DFT results

At the r2SCAN+U level, Co₂SrBaO₅ (P4/mmm) shows a formation energy per atom of -2.02 eV/atom.